DFT results

SrCa7Sn16O40 (Fmm2, #42) was studied in HSE06, where its magnetic moment equals 0.00 μB per atom.
Within r2SCAN, the (210) surface of Zn2SnO4 (Pnma) is found to have an E_surf of 0.67 J m-2.
Within RPBE, pyrite-type Ir3Te8(10-11) surface (R-3, #148) is found to have a H adsorption energy (RPBE) of -0.62 eV, an O adsorption energy (RPBE) of 1.46 eV and a ΔE_H* − ΔE_O* (RPBE) of -2.08 eV.
MgMnO3 (R-3) (element: Mn) was studied in r2SCAN+U+V, where its mean Hubbard parameter U from r2SCAN linear-response calculations equals 6.92 eV and its mean extended Hubbard parameter V for metal–ligand pairs (r2SCAN, linear response) equals 1.14 eV.